First-principles data

crystal, symmetry, system, theory, strain averaged over the two transverse directions [%]
rhombohedral ordered Sr0.5Ca0.5SO4, #148, [0001] axis strained uniaxially by -0.8%, HSE, 0.220
hexagonal ordered Mg0.875Zn0.125, #187, [1-100] axis strained uniaxially by -0.5%, GGA-PBEsol, 0.112
tetragonal Y4Rh2Co2BC, #139, [001] axis strained uniaxially by -0.5%, GGA-PBEsol, 0.112
hexagonal ZnSe, #186, [11-20] axis strained uniaxially by -0.8%, GGA-PBEsol, 0.235
trigonal VMo2TaSe8, #156, [11-20] axis strained uniaxially by -0.75%, r2SCAN+rVV10, 0.155
trigonal ordered Ti0.25Zr0.75SSe, #156, [1-100] axis strained uniaxially by -1%, HSE06+D3, 0.173
Mg3ZnV2O8, R-3m, -1.2% uniaxial strain along [0001], r²SCAN, 0.346
rhombohedral IrCu6, #166, [0001] axis strained uniaxially by +1%, r²SCAN, -0.234
tetragonal Ga5Al2Sb7, #119, [001] axis strained uniaxially by -1.2%, HSE, 0.385
Ti4Mn3Rh, P4/mmm, -4.5% uniaxial strain along [110], r²SCAN, 1.677
2H-LiTaS2, P63/mmc, -1.5% uniaxial strain along [1-100], r²SCAN, 0.325
tetragonal Sr6AgIn, #139, [110] axis strained uniaxially by +1.5%, r²SCAN, -0.440
tetragonal YGe2TaO8, #119, [001] axis strained uniaxially by +3%, GGA-PBEsol, -0.924
trigonal Nb2WSi3C6, #156, [1-100] axis strained uniaxially by -2%, r²SCAN, 0.489
delafossite CuGaO2, #166, [11-20] axis strained uniaxially by +0.75%, HSE, -0.165
anti-CdI2-type Ti2O, P-3m1, -2% uniaxial strain along [1-100], r²SCAN, 0.506